With r2SCAN, we obtain for CdN3O6Rb (No. 146) an isochoric specific heat capacity (298 K) of 0.585 J g⁻¹ K⁻¹. Calculations on Br2Cl2CuRb2 (No. 64) with r²SCAN+rVV10 yield an isochoric specific heat capacity (298 K) of 0.363 J g⁻¹ K⁻¹. Calculations on As4BeSn2Zn (No. 82) with r2SCAN yield an isochoric specific heat capacity (298 K) of 0.297 J g⁻¹ K⁻¹. Calculations on AgZnF6 (R-3) with r2SCAN yield an isochoric specific heat capacity (298 K) of 0.597 J g⁻¹ K⁻¹. With r²SCAN+rVV10, we obtain for Ca(N3)2·2H2O (No. 14) an isochoric specific heat capacity (298 K) of 1.11 J g⁻¹ K⁻¹. Calculations on O6PtTeZn (No. 102) with r2SCAN yield an isochoric specific heat capacity (298 K) of 0.340 J g⁻¹ K⁻¹. Calculations on C12H18BaN8O10 (No. 5) with r²SCAN+rVV10 yield an isochoric specific heat capacity (298 K) of 0.843 J g⁻¹ K⁻¹. Calculations on P2S8Zn3 (No. 118) with r2SCAN yield an isochoric specific heat capacity (298 K) of 0.540 J g⁻¹ K⁻¹. Calculations on La3O3S (R-3) with r2SCAN yield an isochoric specific heat capacity (298 K) of 0.312 J g⁻¹ K⁻¹. With r²SCAN+rVV10, we obtain for Cu2MgSnTe4 (I-42m) an isochoric specific heat capacity (298 K) of 0.245 J g⁻¹ K⁻¹. Calculations on Ca3CoScO6 (R-3c) with r²SCAN+U yield an isochoric specific heat capacity (298 K) of 0.665 J g⁻¹ K⁻¹. Calculations on F5SbTl2 (No. 63) with r²SCAN+rVV10 yield an isochoric specific heat capacity (298 K) of 0.293 J g⁻¹ K⁻¹. With r2SCAN, we obtain for CuMgO4V (No. 63) an isochoric specific heat capacity (298 K) of 0.653 J g⁻¹ K⁻¹. Calculations on BeP2 (P21/c) with r2SCAN yield an isochoric specific heat capacity (298 K) of 0.769 J g⁻¹ K⁻¹. Calculations on Ag2SiS3 (Cmc21) with r2SCAN yield an isochoric specific heat capacity (298 K) of 0.391 J g⁻¹ K⁻¹. With r2SCAN, we obtain for AlMnS7Y3 (No. 173) an isochoric specific heat capacity (298 K) of 0.471 J g⁻¹ K⁻¹. Calculations on BaGaOP (No. 156) with r2SCAN yield an isochoric specific heat capacity (298 K) of 0.348 J g⁻¹ K⁻¹. Calculations on Cl4Gd2S (No. 15) with r2SCAN yield an isochoric specific heat capacity (298 K) of 0.337 J g⁻¹ K⁻¹. With r2SCAN, we obtain for Ba2F18Zn7 (No. 2) an isochoric specific heat capacity (298 K) of 0.549 J g⁻¹ K⁻¹. Calculations on F6SrZn2 (No. 162) with r2SCAN yield an isochoric specific heat capacity (298 K) of 0.594 J g⁻¹ K⁻¹. Calculations on MoO7TeZn2 (No. 4) with r2SCAN yield an isochoric specific heat capacity (298 K) of 0.452 J g⁻¹ K⁻¹. Calculations on AgKO6P2 (No. 14) with r2SCAN yield an isochoric specific heat capacity (298 K) of 0.561 J g⁻¹ K⁻¹. With r2SCAN, we obtain for beta-Li3O4Ta (No. 15) an isochoric specific heat capacity (298 K) of 0.563 J g⁻¹ K⁻¹. With r²SCAN+rVV10, we obtain for CuTe2Y (No. 156) an isochoric specific heat capacity (298 K) of 0.237 J g⁻¹ K⁻¹. Calculations on CaH4C4O6 (C2221) with r2SCAN yield an isochoric specific heat capacity (298 K) of 0.920 J g⁻¹ K⁻¹. Calculations on ordered ZnSe0.8S0.2 (No. 160) with r2SCAN yield an isochoric specific heat capacity (298 K) of 0.347 J g⁻¹ K⁻¹. With r2SCAN, we obtain for BaNdGaO4 (P212121) an isochoric specific heat capacity (298 K) of 0.347 J g⁻¹ K⁻¹. With r2SCAN, we obtain for Ca2LaN4Ta (No. 31) an isochoric specific heat capacity (298 K) of 0.346 J g⁻¹ K⁻¹. Calculations on TmAgSe2 (P212121) with r2SCAN yield an isochoric specific heat capacity (298 K) of 0.223 J g⁻¹ K⁻¹. Calculations on FrLiPo (P4/nmm) with r²SCAN+rVV10 yield an isochoric specific heat capacity (298 K) of 0.164 J g⁻¹ K⁻¹. Calculations on Ca2O4Si (No. 14) with r2SCAN yield an isochoric specific heat capacity (298 K) of 0.731 J g⁻¹ K⁻¹. With r2SCAN, we obtain for CN2OSr2 (No. 166) an isochoric specific heat capacity (298 K) of 0.496 J g⁻¹ K⁻¹.